First-principles data

When an O vacancy with added H and F near the interface of Al2O3 on GaN(0001) (amorphous Al<sub>2</sub>O<sub>3</sub> on GaN(0001) (Ga face), interface no. 1, 0.8 Å from the interface into the Al<sub>2</sub>O<sub>3</sub>) is calculated with HISS (remark: one site in one model; a lower structure may be missing; not checked against measurements), the fixed-charge (q = +2) binding energy relative to free H and F atoms, positive if bound is 8.59 eV, the binding energy (positive if bound) relative to a free H atom and a free F atom (Fermi level at the VBM of GaN) is 8.59 eV and the binding energy (positive if bound) relative to a free H atom and a free F atom (Fermi level at mid-gap of GaN) is 8.59 eV.